Simulation summary

[r2SCANh] LiCuSe (I4/mmm): calculated band gap = 2.7 eV
[HSE06] ReCsO2F4 (Cm): calculated band gap = 4.9 eV
[HSE06] MgCa3Se4 (P4/mmm): calculated band gap = 3.0 eV
[HSE06] PbAlF5 (C2/m): calculated band gap = 6.7 eV
[r2SCAN+U+rVV10] vanadium(II) chloride (Pbcm): calculated band gap = 2.5 eV
[PBEsol] titanium diphosphide (Pnma): calculated band gap = 0.0 eV
[DD-r2SCANH with spin-orbit coupling] Pb2GaTaO6 (Fm-3m): calculated band gap = 3.9 eV
[HSE06] UBa3O6 (Fm-3m): calculated band gap = 4.0 eV
[r2SCAN+rVV10] beta-vanadium pentoxide: calculated band gap = 1.8 eV [lab value: V2O5 (Pmmn): band gap = 2.3 eV]
[HSE06] Pb2CsBrF4 (P4/mmm): calculated band gap = 3.6 eV
[HSE06] K2C2O4 (Pbam): calculated band gap = 4.4 eV
[r2SCAN] AlMgNaF6 (I-4): calculated band gap = 8.1 eV
[HSEsol] Cu2BH3S4 (Cm): calculated band gap = 3.0 eV
[HSE06] ordered CaMg1.5Cd0.5N2 (P3m1): calculated band gap = 1.8 eV
[HSE06] KCu2I3 (Cmcm): calculated band gap = 3.6 eV
[HSE06] HfCu2Tl2Te4 (P42/mcm): calculated band gap = 0.8 eV